First-principles data

| compound | symmetry | system | functional | result |
|---|---|---|---|---|
| AsSZr | C2/m, #12 | - | rMS-RPBEl | DOS within ~0.4 eV of E_F 0.189 states/eV per atom |
| Mo3N4Ti | P3m1, #156 | C_N (site 1 of 8), doped with 4.17% carbon | PBEsol | DOS within ~0.4 eV of E_F 0.406 states/eV per atom |
| Mo8Pt3W | P2/m, #10 | - | HISS | DOS within ~0.4 eV of E_F 0.599 states/eV per atom |
| CSScY | R3m, #160 | Pb_Y, on 1 of 13 sublattice sites | PBEsol | DOS within ~0.4 eV of E_F 0.140 states/eV per atom |
| Ta2NbB6 | P-31m | neutral Ta vacancy, 27-atom cell | LDA | DOS within ~0.4 eV of E_F 0.237 states/eV per atom |
| CInZr2 | R-3m, #166 | Zr_In^0, periodic cell with 52 atoms | r²SCAN+SOC | DOS within ~0.4 eV of E_F 0.406 states/eV per atom |
| AlAu3Mn2 | P4mm, #99 | - | optB88-vdW | DOS within ~0.4 eV of E_F 0.609 states/eV per atom; electron spin polarization in an energy window around E_F -47.35 %; maximum site-projected spin moment 3.855 μ_B |
| Al2CuIr | Fm-3m, #225 | Zn_Al, on 1 of 16 sublattice sites | HSE06 | DOS within ~0.4 eV of E_F 0.310 states/eV per atom |
| Bi2CaSc | R-3m, #166 | Sn_Bi, on 1 of 14 sublattice sites | r²SCAN | DOS within ~0.4 eV of E_F 0.350 states/eV per atom |
| B11 TiAu | P4/nmm | - | r²SCAN+rVV10 | DOS within ~0.4 eV of E_F 0.518 states/eV per atom |
| S4Se4Sn3Ta | P2/m, #10 | V_Se^0 (next to 1 Sn and 2 Ta), periodic cell with 24 atoms | r²SCAN+D3(BJ) | DOS within ~0.4 eV of E_F 0.185 states/eV per atom |
| AuSb3Se3 | P2_1/m, #11 | Sn_Sb (next to 2 Au and 3 Se), on 1 of 12 sublattice sites | PBEsol | DOS within ~0.4 eV of E_F 0.354 states/eV per atom |
| C15 ScAl2 | Fd-3m | neutral C interstitial, 24-atom cell | LDA | DOS within ~0.4 eV of E_F 0.495 states/eV per atom |
| Cu2IrNiSc4 | R-3m, #166 | - | r²SCAN | DOS within ~0.4 eV of E_F 0.628 states/eV per atom |
| Ca2Ge3Pd6 | P31m, #157 | - | BEEF-vdW | DOS within ~0.4 eV of E_F 0.474 states/eV per atom |
| face-centered cubic palladium | - | Si_Pd, on 1 of 27 sublattice sites | PBEsol | DOS within ~0.4 eV of E_F 1.461 states/eV per atom |
| Al4NiRh2Ru | P4mm, #99 | V_Al^0 (next to 6 Al, 4 Rh and 4 Ru), periodic cell with 32 atoms | r²SCAN+SOC | DOS within ~0.4 eV of E_F 0.392 states/eV per atom |
| Mo6Nb5Ta | C2/m, #12 | - | HISS | DOS within ~0.4 eV of E_F 0.620 states/eV per atom |
| CoGe2IrLa | I-4m2, #119 | La_Ir^0, periodic cell with 25 atoms | PBEsol | DOS within ~0.4 eV of E_F 0.640 states/eV per atom |
| BSe2Ta2 | - | S_Se in a sheet, on 1 of 14 sublattice sites | TASK | DOS within ~0.4 eV of E_F 0.274 states/eV per atom |
| Rh3Sn | Pm-3m | Sb substituting for Sn, 1 in 8 | r²SCAN | DOS within ~0.4 eV of E_F 0.963 states/eV per atom |
| Hf4N8Zr3 | C2/m, #12 | W_Zr (site 2 of 2), on 1 of 6 sublattice sites | r²SCAN | DOS within ~0.4 eV of E_F 0.237 states/eV per atom |
| Al8Ca3La | R3m, #160 | V_Ca^0 (next to 12 Al, 1 Ca and 3 La), periodic cell with 48 atoms | rev-vdW-DF2 | DOS within ~0.4 eV of E_F 0.538 states/eV per atom |
| CuGa2LaPt4 | R-3m, #166 | Si_Ga, on 1 of 8 sublattice sites | r²SCAN+SOC | DOS within ~0.4 eV of E_F 0.380 states/eV per atom |